Formula  Case  Theory  Binding energy of the Mo 3d5/2 photoemission line (zero at the Fermi level, calibrated using one measured line) [eV]  Molybdenum 3d5/2 core-electron binding energy shift (ΔCEBE) from the same level in the substrate [eV]
Mo(110)-(2×1) with 0.5 ML of O in threefold hollow sites  surface Mo atom (bonded to 2 O and 10 Mo, and to N of the adsorbate; 0.9 Å below the adsorbate-free surface's top heavy atom) beside adsorbed atomic N, at a coverage of 0.89/nm²  PBEsol ΔSCF on r2SCAN+rVV10 geometries  228.50  0.61